First-principles data

reaction Al(CH3CH(CH2)CH3)3Cl* → Al(CH3CH(CH2)CH3)2Cl* + CH3CH(CH2)CH3* on Al/Cu-terminated θ-CuAl2(101) / harmonic transition-state theory on rev-vdW-DF2 (remark: this method missed its lab check on barriers) / log10 of the rate constant of the forward reaction in s⁻¹ at 200 °C: 9.4 / log10 of the rate constant of the forward reaction in s⁻¹ at 300 °C: 9.9 / log10 of the rate constant of the forward reaction in s⁻¹ at 400 °C: 10.3 / 300 °C reverse rate constant per site at unit coverages, log10(k/s⁻¹): 2.1